First-principles data

ceria (CeO2) (Fm-3m), nitrogen interstitial (N_i) by r²SCAN -> distance from the N atom to its nearest neighbour, O (charge +2) 1.36 Å
the reaction CH3CH2CHC* → CH2CH2CHC* + H* on Rh(211) by harmonic transition-state theory on r²SCAN+rVV10//rev-vdW-DF2 (remark: the same calculation in rev-vdW-DF2 missed its lab check on barriers; the slab's lower magnetic state isn't used) -> log10 of the forward rate constant in s⁻¹ (200 °C) 7.6, log10 of the forward rate constant in s⁻¹ (300 °C) 8.4, log10 of the forward rate constant in s⁻¹ (400 °C) 8.9, log10 of the backward rate constant in s⁻¹ (300 °C, per site at unit coverages) 6.6